First-principles data

Within DD-PBE0 on HSE06 geometries, a Mg-for-Al substitution adjacent to a Mg-for-Al substitution in 2H-AlN (charge +1, spin 3/2, about C1 symmetry, nucleus: Al with 4 N at 1.87 to 1.90 Å, 3.75 Å from the atom with the most spin) is found to have a ²⁷Al nuclear quadrupole coupling constant (NQCC) of 4.76 MHz and a Voronoi spin population of the atom of -0.004 electrons.